| formula | symmetry | case | theory | remark | result |
|---|---|---|---|---|---|
| InGaZnO4 | P2/m | interstitial H next to interstitial O, with its cations ordered, net spin 1 μB at charge +2 and 0 μB at charge +1, in a metastable form at charge +1 | hybrid DFT (HSE06) | the pair isn't bound at some charges; one vibration describes it poorly; from an extrapolated curve; such barriers missed their lab check, and real ones can be far lower | non-radiative electron-capture barrier by Marcus theory, starting from charge state +2 0.22 eV; Marcus activation energy for hole capture by the defect in charge state +1 0.14 eV |
| baddeleyite-type HfO2 | - | C_i | DFT (r2SCAN) | - | r_min(C–O), charge state q = +4 1.28 Å |
| (101) surface of α-cristobalite SiO2 with a single-silanol density of 4.9 nm⁻² | - | B atom (in B2H5; bonded to 4 H and B) of the adsorbed product of the step O-H* + B2H6 → O-B2H5* + H2, at a coverage of 0.61/nm² | PBEsol ΔSCF on r2SCAN+rVV10 geometries | its lab check passed, but had no case like this; the product may have lower forms | B 1s XPS binding energy referred to the vacuum level of the surface before adsorption and calibrated to a single measured peak 195.70 eV |
| Ge-I | - | O_i–B_Ge complex, lowest-energy configuration for each charge state | DFT (r2SCAN) | - | trace of the relaxation volume tensor for q = -1, E_F at the VBM -4.2 Å^3; relaxation volume at charge -1, Fermi level at the bottom of the conduction band -11.6 Å^3; minimum dE_f/dε over defect orientations for biaxial tensile strain in the (001) plane, q = -1, E_F at the VBM 14 meV/%; maximum dE_f/dε over defect orientations for biaxial tensile strain in the (001) plane, q = -1, E_F at the VBM 30 meV/%; dE_f/dε for uniaxial stress ∥ [110] (ε > 0 in tension, q = -1, E_F = E_VBM, min. over orientations) -40 meV/%; max. dE_f/dε over orientations (uniaxial stress ∥ [110], tensile ε > 0, q = -1, E_F = E_VBM) 55 meV/% |
| H-covered Si(100)-p(2×1) with all dimers doubly occupied (one H per dimer Si) | - | Cl atom (bonded to Si of the surface) of the adsorbed product of the step Si-H* + MoCl5 → Si-Cl* + MoHCl4, at a coverage of 0.85/nm² | HSE06 ΔSCF on r2SCAN+rVV10 geometries | the product may have lower forms | Cl 2p3/2 XPS binding energy referred to the vacuum level of the surface before adsorption and calibrated to a single measured peak 203.77 eV |
| alpha-Al2O3 | R-3c | - | hybrid DFT (HSE06) | - | smallest eigenvalue of the on-site force-constant matrix of Al 19.9 eV/Å²; intermediate principal value of the onsite force-constant tensor Φ_ii of the aluminum atom 22.7 eV/Å²; on-site spring constant k_max of aluminum in the direction of greatest stiffness 22.7 eV/Å² |
| elementary step CH2N* → CH2* + N* at the Al/Ni-terminated (110) surface of NiAl | - | - | RPBE//rev-vdW-DF2 | - | activation energy from the adsorbed reactant 1.92 eV |
| HCl* + O* -> OH* + Cl* step on the Ir(111) slab | - | - | harmonic transition-state theory on rev-vdW-DF2 | this method missed its lab check on barriers | log10(k_f/s⁻¹) at 200 °C, per site at unit coverages 11.0; log10(k_f/s⁻¹) at 300 °C, per site at unit coverages 11.1; log10(k_f/s⁻¹) at 400 °C, per site at unit coverages 11.1; log10 of the reverse reaction rate per site in s⁻¹ at unit coverages and 300 °C 5.4 |
| Mo | Im-3m | hop of a single Fe impurity into an adjacent Mo vacancy, hop length 2.73 Å, hop vector (0.5, 0.5, 0.5) in units of the lattice vectors a, b, c | r2SCAN + a wind-force scattering model | this method missed its lab check; the calculated sign isn't robust; its sign is often wrong in transition metals | electromigration wind-force coefficient K, Z*_wind × ρ, with j parallel to the jump vector (negative = force in the direction of electron flow) -30 μΩ cm |
| gaseous AlBr3⁺ | - | doublet, cation of: aluminium tribromide | ωB97X-D3(BJ) | - | energy of zero-point vibrations 0.095 eV |
| Ru(0001), with a quarter layer of O in hcp hollows (2×2) | - | surface Ru atom (bonded to H and 9 Ru; 1.2 Å below the adsorbate-free surface's top heavy atom) beside the adsorbed product of the step H2O → OH* + H* (H2O dissociates at a bond to H), coverage 0.99 per nm² | r2SCAN ΔSCF on r2SCAN+rVV10 geometries | the product may have lower forms | E_B(Ru 3d5/2) (E_F = 0, calibrated to one experimental line) 279.53 eV; Ru 3d5/2 binding energy shift relative to the substrate peak -0.47 eV; initial-state term of ΔE_B(Ru 3d5/2) relative to the substrate line -0.39 eV; ΔBE_final(Ru 3d5/2) vs. substrate peak -0.08 eV |
| vapor-phase conversion of SiH2Cl2 and AlI3 into SiH2ClI and AlClI2 by exchange of ligands | - | - | ωB97X-D3(BJ) | - | ΔS_rxn at 298 K and 1 bar 18.6 J/(mol K); ZPE contribution to the enthalpy of reaction -0.6 kJ/mol |